Computed values

When the reaction Si-O + H2S → Si-SH + H-O of one molecule with one Si-O bond in porous OSG low-k dielectric (SiCOH) with Si:CH3 = 3:2 (represented by Si27C18O45H54) (precursor complex at one typical site, r(Si–O) = 1.62 Å, first shell of attacked Si: 3 O + 1 C, of leaving O: 2 Si, θ(Si–O–Si) = 141°) is calculated with r2SCAN+rVV10 (remark: the glass is a bond-switching model), the Bader charge of the attacked Si is 3.15 e, the Bader charge of the leaving O is -1.64 e, the Bader charge of the molecule's S is 0.05 e and the Bader charge of the transferred H is 0.01 e.

We ran HSE06 on Ta in an interstitial position in zirconium orthosilicate (ZrSiO4) (space group I4_1/amd, tetragonal) (most stable configuration on the diffusion path) (remark: the supercell may bias an open shell's anisotropy; not checked against measurements) and found that its lowest principal value of the elastic dipole (positive if it expands the crystal) (charge +2, Fermi level at the valence band top) is 14.6 eV, its middle principal value of the elastic dipole (positive if it expands the crystal) (charge +2, Fermi level at the valence band top) is 16.4 eV and its highest principal value of the elastic dipole (positive if it expands the crystal) (charge +2, Fermi level at the valence band top) is 32.4 eV.

When gaseous InBr (name: indium monobromide) is calculated with G0W0@ωB97X-D3(BJ)//ωB97X-D3(BJ) (remark: not checked against measurements), the binding energy of occupied level 2 (counted from the highest, with levels of like energy grouped) is 10.1 eV, the binding energy of occupied level 3 (counted from the highest, with levels of like energy grouped) is 12.9 eV, the binding energy of occupied level 4 (counted from the highest, with levels of like energy grouped) is 22.9 eV, the binding energy of occupied level 5 (counted from the highest, with levels of like energy grouped) is 24.7 eV and the binding energy of occupied level 6 (counted from the highest, with levels of like energy grouped) is 25.1 eV.

When one Ne atom in a-HfAl2O5 (most favorable site in one cell, center to nearest glass atom 2.37 Å before insertion, shortest contact after insertion 2.45 Å for Ne–O) is calculated with r2SCAN+rVV10 (remark: not checked against measurements; a learned potential made the glass), the solution energy (from the free gas, negative if bound) is 0.48 eV and the zero-point correction to the solution energy is 0.04 eV.